First-principles data

Formula & System & Theory & Remark & Result \\
\hline
non-crystalline In–Ga–Zn oxide with [In]:[Ga]:[Zn] = 1:4:1 & O atom (of a hydroxyl; neighbours Zn at 1.90 Å (which has 4 O), Zn at 1.95 Å (4 O), Ga at 2.26 Å (5 O); H at 1.005 Å; 1.01 Å from the defect) at interstitial H (charge +1; as a hydroxyl; nearest metals Ga at 2.3 Å, Zn at 2.4 Å, Zn at 2.4 Å, Ga at 2.7 Å and Ga at 3.0 Å) & DFT (r2SCAN) & such values missed their lab check; a learned potential made the glass & NQCC C_Q for ¹⁷O -4.08 MHz; quadrupolar asymmetry parameter ηQ 0.54 \\
non-crystalline In–Ga–Zn oxide with [In]:[Ga]:[Zn] = 2:1:2 & O atom (bonded to 1 In, 1 Ga and 1 Zn at 1.80 to 2.20 Å), pristine structure from quench run 7 & LAK on r2SCAN geometries & such values missed their lab check; a learned potential made the glass; the sign means little, as η is near 1 & NQCC C_Q for ¹⁷O 3.35 MHz \\
glassy InGaZnO4 & O atom (bonded to 2 In, 1 Ga and 1 Zn; 3.97 Å from the defect) at interstitial H (charge +1; as a hydroxyl; nearest metals Ga at 2.3 Å, In at 2.5 Å, Zn at 2.5 Å, In at 2.8 Å and In at 3.4 Å) & HSE06 on r2SCAN geometries & such values missed their lab check; a learned potential made the glass; includes a lasting rearrangement of the glass & NQCC C_Q for ¹⁷O 2.28 MHz \\
non-crystalline In–Ga–Zn oxide with [In]:[Ga]:[Zn] = 4:1:1 & O atom (bonded to 2 In and 1 Ga; 2.85 Å from the defect) at an O vacancy with one H 4.0 Å away (charge -1; as H on metal; the missing O was bonded to 4 In; the metals nearest to the vacant site are In at 1.7 Å, In at 1.9 Å, In at 2.0 Å, Zn at 3.7 Å and Ga at 3.8 Å) & DFT (r2SCAN) & such values missed their lab check; a learned potential made the glass; metals trap two of the electrons, and in HSE06 such forms are almost never as stable as charge +1 & NQCC C_Q for ¹⁷O 5.74 MHz; quadrupolar asymmetry parameter ηQ 0.22 \\
amorphous Ga-Zn-O with Ga:Zn = 2:1 & O atom (bonded to 3 Ga and 1 Zn; to 2 Ga and 1 Zn without the defect; 3.30 Å from the defect) at interstitial H (charge -1; as H on metal; nearest metals Zn at 1.6 Å, Ga at 1.9 Å, Ga at 2.9 Å, Ga at 2.9 Å and Ga at 3.0 Å) & LAK on r2SCAN geometries & such values missed their lab check; a learned potential made the glass; usually not the lowest form at this charge & NQCC C_Q for ¹⁷O -3.83 MHz \\
non-crystalline In–Ga–Zn oxide with [In]:[Ga]:[Zn] = 2:3:1 & O atom (bonded to 2 In and 2 Ga; 3.56 Å from the defect) at interstitial H (charge -1; as H on metal; nearest metals Ga at 1.7 Å, In at 1.9 Å, Ga at 2.8 Å, Ga at 3.0 Å and Ga at 3.0 Å) & LAK on r2SCAN geometries & such values missed their lab check; a learned potential made the glass; usually not the lowest form at this charge & NQCC C_Q for ¹⁷O 3.02 MHz \\
amorphous In-Ga-Zn oxide (In:Ga:Zn = 3:1:1) & O atom (bonded to 3 In and 1 Zn; 2.59 Å from the defect) at an O vacancy holding one H (charge -1; as H on metal; the missing O was bonded to 2 In, 1 Ga and 1 Zn; nearest metals Zn at 2.0 Å, Ga at 2.1 Å, In at 2.3 Å, In at 2.5 Å and In at 3.2 Å) & HSE06 on r2SCAN geometries & such values missed their lab check; a learned potential made the glass; it may ionize in a larger cell; metals trap two of the electrons, and in HSE06 such forms are almost never as stable as charge +1 & NQCC C_Q for ¹⁷O 2.39 MHz \\
non-crystalline In–Ga–Zn oxide with [In]:[Ga]:[Zn] = 3:2:1 & O atom (bonded to 2 Ga and 2 Zn; 2.93 Å from the defect) at interstitial H (charge -1; as H on metal; nearest metals Zn at 1.8 Å, In at 1.8 Å, In at 2.7 Å, Zn at 3.3 Å and Zn at 3.3 Å) & HSE06 on r2SCAN geometries & such values missed their lab check; a learned potential made the glass; usually not the lowest form at this charge & NQCC C_Q for ¹⁷O 4.07 MHz \\